Computed values

1. BaPbHf2O6 (P4/mmm, tetragonal), -0.8% biaxial strain in the (001) plane: r²SCAN strain normal to the (001) plane 0.435 %
2. ordered PbZr0.5Ti0.5O3 (I4/m, tetragonal), +1.5% biaxial strain in the (001) plane: GGA-PBEsol strain normal to the (001) plane -1.092 %
3. t-HfO2, +3% biaxial strain in the (001) plane: GGA-PBEsol strain normal to the (001) plane -1.026 %
4. Fe2Co3Ni3 (P-4m2, tetragonal), -3% biaxial strain in the (001) plane: GGA-PBE strain normal to the (001) plane 3.594 %
5. Hf2CoPt3Si4 (P-4m2, tetragonal), +4.5% biaxial strain in the (001) plane: GGA-PBE strain normal to the (001) plane -4.838 %
6. Ni3Al2 (P4/mmm, tetragonal), +1.5% biaxial strain in the (001) plane: GGA-PBEsol strain normal to the (001) plane -1.803 %
7. delta′-Ti2N, -3% biaxial strain in the (001) plane: GGA-PBEsol strain normal to the (001) plane 1.730 %
8. SnSi2Ge3 (I-4m2, tetragonal), -0.75% biaxial strain in the (001) plane: GGA-PBEsol strain normal to the (001) plane 0.605 %
9. Hf2ZrNbO8 (P-4m2, tetragonal), -1.2% biaxial strain in the (001) plane: GGA-PBEsol strain normal to the (001) plane 0.597 %
10. Hf4TiN5 (I4/mmm), +1% biaxial strain in the (001) plane: r²SCAN strain normal to the (001) plane -0.526 %
11. CrO (P42/mmc, tetragonal), -1.6% biaxial strain in the (001) plane: r²SCAN strain normal to the (001) plane 1.185 %
12. Pb2CaTa3O9 (P4/mmm), -0.5% biaxial strain in the (001) plane: GGA-PBEsol strain normal to the (001) plane 0.276 %
13. Pt5Rh3 (I4/mmm, tetragonal), +1% biaxial strain in the (001) plane: GGA-PBEsol strain normal to the (001) plane -1.163 %
14. tetragonal SrHfO3 (I4/mcm, tetragonal), -1.5% biaxial strain in the (001) plane: GGA-PBEsol strain normal to the (001) plane 0.765 %
15. MgAl2S2Se2 (I41md, tetragonal), +2.4% biaxial strain in the (001) plane: GGA-PBEsol strain normal to the (001) plane -3.262 %
16. WMoO6 (P4cc), +0.5% biaxial strain in the (001) plane: GGA-PBEsol strain normal to the (001) plane -0.156 %
17. ordered Hf0.4Zr0.6O2 (I4/mmm, tetragonal), +1% biaxial strain in the (001) plane: GGA-PBEsol strain normal to the (001) plane -0.370 %
18. Hf2Nb2CrN5 (I4/mmm), -1.2% biaxial strain in the (001) plane: GGA-PBEsol strain normal to the (001) plane 0.758 %
19. Pb2ZrNbO6 (P4/mmm), +1% biaxial strain in the (001) plane: r²SCAN strain normal to the (001) plane -0.641 %
20. NaAgSe (P4/nmm), +1.5% biaxial strain in the (001) plane: DFT-LDA strain normal to the (001) plane -1.379 %
21. Fe4S3Te (P4mm), +3% biaxial strain in the (001) plane: PBE+D3(BJ) (remark: doubtful) strain normal to the (001) plane -3.240 %
22. PX-phase PbTiO3, +1.5% biaxial strain in the (001) plane: GGA-PBE strain normal to the (001) plane -0.755 %
23. Fe4RhCo3 (P4/mmm, tetragonal), -2.4% biaxial strain in the (001) plane: GGA-PBEsol strain normal to the (001) plane 3.520 %
24. Ba4BiSb (I4mm), -3% biaxial strain in the (001) plane: r²SCAN strain normal to the (001) plane 1.442 %
25. AgCu2Ga (P4/mmm), +2% biaxial strain in the (001) plane: r²SCAN strain normal to the (001) plane -3.372 %
26. diaboleite (H4Pb2CuO4Cl2), -1% biaxial strain in the (001) plane: GGA-PBEsol strain normal to the (001) plane 0.801 %
27. CoNi3Al4 (P4/mmm), +0.75% biaxial strain in the (001) plane: GGA-PBEsol strain normal to the (001) plane -0.957 %
28. rutile TiO2 (P42/mnm, tetragonal), -0.75% biaxial strain in the (001) plane: GGA-PBEsol strain normal to the (001) plane 0.508 %
29. Co2PdPtCu4 (P4mm), +1.5% biaxial strain in the (001) plane: GGA-PBE strain normal to the (001) plane -2.287 %
30. Hf4CrN5 (I4/m, tetragonal), -2% biaxial strain in the (001) plane: GGA-PBEsol strain normal to the (001) plane 0.705 %
31. Hf4CN (I-4m2, tetragonal), -0.75% biaxial strain in the (001) plane: GGA-PBEsol strain normal to the (001) plane 0.494 %
32. ordered Sc0.5Ga0.5N (P4/mmm, tetragonal), +4.5% biaxial strain in the (001) plane: GGA-PBE strain normal to the (001) plane -3.242 %